{"compound": "gallium tantalate", "space_group": "No. 65", "system": "negative charge carriers (e⁻)", "method": "HSE06 with spin–orbit coupling", "thermoelectric power at 900 K and a carrier density of 1e+18 cm⁻³ [μV K⁻¹]": -620, "thermoelectric power at 900 K and a carrier density of 1e+19 cm⁻³ [μV K⁻¹]": -423, "thermoelectric power at 900 K and a carrier density of 1e+20 cm⁻³ [μV K⁻¹]": -235, "thermoelectric power at 900 K and a carrier density of 1e+21 cm⁻³ [μV K⁻¹]": -104}